{"formula": "a free-standing (001) film of 6 cation layers cut from polar orthorhombic (Pca21) HfO2", "case": "polar axis c, 1×2 cell, with 2 × (OH⁻ added on the positive face and H⁺ added on the negative face), doped with 2 Lu for Hf and 1 O vacancy per 52 Å² cell, dopants in the outermost cation layer at the polarization's positive face", "xc": "r²SCAN on r²SCAN+rVV10 geometries", "remark": "the same calculation in r2SCAN+rVV10 missed its lab check; includes a lasting rearrangement of the host", "segregation energy from the film's middle (negative if favorable) [eV per Lu]": 0.079}